Computed values

SiC (P63mc), recoiling C atom, 4H polytype, on one of the polytype's inequivalent sites, bonded to 4 Si, 192-atom cell at 0 K, kicked along [-1 0.52 0.48 0.73], 45° from pointing at a bonded neighbour, on a line that passes 0.9 Å from the Si atom 4.3 Å ahead by r²SCAN molecular dynamics => farthest excursion of the struck atom (after a recoil of 11.9 eV) 1.51 Å, farthest excursion of the struck atom (after a recoil of 14.3 eV) 1.75 Å, farthest excursion of the struck atom (after a recoil of 17.2 eV) 2.08 Å, farthest excursion of the struck atom (after a recoil of 20.6 eV) 2.60 Å, farthest excursion of the struck atom (after a recoil of 24.8 eV) 3.38 Å, farthest excursion of the struck atom (after a recoil of 27.1 eV) 4.39 Å